DFT results

2H-WS2, (0001) in-plane biaxial strain of +1.5% by rVV10 => strain component in the direction normal to (0001) -0.658 %
PdNiGe [P3m1], +1.6% biaxial strain in the (0001) plane by PBE => strain component in the direction normal to (0001) -3.605 %
TiHfSi [P63/mmc, No. 194], (0001) in-plane biaxial strain of +2.4% by PBEsol => strain component in the direction normal to (0001) -1.446 %
Y2CdP2Br2 [R3m, No. 160], (0001) in-plane biaxial strain of -0.75% by r²SCAN => strain component in the direction normal to (0001) 0.627 %
GaB5N5P [P3m1, No. 156], (0001) in-plane biaxial strain of -1.2% by PBE => strain component in the direction normal to (0001) 0.293 %
LaZrBr2 [R3m, No. 160], (0001) in-plane biaxial strain of -0.5% by PBE+D3(BJ) => strain component in the direction normal to (0001) 0.278 %
In4TeSeS2 [P3m1, No. 156], (0001) in-plane biaxial strain of -3% by PBE+D3(BJ) => strain component in the direction normal to (0001) 2.247 %
wurtzite MgTe, (0001) in-plane biaxial strain of +1% by PBE => strain component in the direction normal to (0001) -0.831 %
In2GaAlSb4 [P3m1, No. 156], (0001) in-plane biaxial strain of -2.4% by PBEsol => strain component in the direction normal to (0001) 1.292 %
In2NAs [R3m, No. 160], (0001) in-plane biaxial strain of -0.8% by PBE => strain component in the direction normal to (0001) 0.523 %
SnSi7C8 [P3m1, No. 156], (0001) in-plane biaxial strain of +2.4% by r²SCAN => strain component in the direction normal to (0001) -0.470 %
Hf2ZrS3Se3 [P3m1, No. 156], (0001) in-plane biaxial strain of -1.5% by r2SCAN+D3(BJ) => strain component in the direction normal to (0001) 0.614 %
BiTe [R-3m, No. 166], (0001) in-plane biaxial strain of +1% by PBE => strain component in the direction normal to (0001) -1.529 %
GaAlAsSb [R3m, No. 160], (0001) in-plane biaxial strain of +1% by PBE => strain component in the direction normal to (0001) -0.460 %
BeZnS2 [P3m1, No. 156], (0001) in-plane biaxial strain of -1.5% by PBE => strain component in the direction normal to (0001) 0.682 %
Ti3Al3C5 [P63/mmc, No. 194], (0001) in-plane biaxial strain of +1% by r²SCAN => strain component in the direction normal to (0001) -0.492 %
Cd3Be3SSe5 [P3m1, No. 156], (0001) in-plane biaxial strain of -1.5% by PBE => strain component in the direction normal to (0001) 0.785 %
RuCo2Ni2Si10 [R3m, No. 160], (0001) in-plane biaxial strain of +3.6% by PBEsol => strain component in the direction normal to (0001) -2.891 %
TiPt3S6Se2 [P3m1, No. 156], (0001) in-plane biaxial strain of +2.4% by PBE+D3(BJ) => strain component in the direction normal to (0001) -3.084 %
TiS [P63/mmc], +0.75% biaxial strain in the (0001) plane by LDA => strain component in the direction normal to (0001) -0.526 %
In2Ga2SSe3 [P3m1, No. 156], (0001) in-plane biaxial strain of +2% by r2SCAN+D3(BJ) => strain component in the direction normal to (0001) -1.493 %
Pb4SSeTe2 [R3m], +3% biaxial strain in the (0001) plane by LDA => strain component in the direction normal to (0001) -3.425 %
Mo2SeTe3 [P-6m2], -2% biaxial strain in the (0001) plane by rev-vdW-DF2 => strain component in the direction normal to (0001) 1.031 %
high quartz (SiO2), (0001) in-plane biaxial strain of -2% by PBEsol => strain component in the direction normal to (0001) 2.350 %
MoSiC2 [P63mc, No. 186], (0001) in-plane biaxial strain of -1% by PBE => strain component in the direction normal to (0001) 0.527 %
gray antimony (Sb), (0001) in-plane biaxial strain of -2.4% by PBEsol => strain component in the direction normal to (0001) 2.789 %
LaRe3Si2 [P6/mmm, No. 191], (0001) in-plane biaxial strain of +3% by PBEsol => strain component in the direction normal to (0001) -2.581 %
Ba2BiTaO6 [R-3, No. 148], (0001) in-plane biaxial strain of +1% by PBE => strain component in the direction normal to (0001) -0.906 %
InGaAs2 [P3m1, No. 156], (0001) in-plane biaxial strain of +0.8% by r²SCAN => strain component in the direction normal to (0001) -0.342 %
HfNbN2 [P-6m2], +1% biaxial strain in the (0001) plane by PBE => strain component in the direction normal to (0001) -0.516 %
ScGe2SbTe5 [P3m1], -1% biaxial strain in the (0001) plane by rev-vdW-DF2 => strain component in the direction normal to (0001) 0.793 %
6H-ZnS [P63mc], -1.6% biaxial strain in the (0001) plane by PBEsol => strain component in the direction normal to (0001) 1.052 %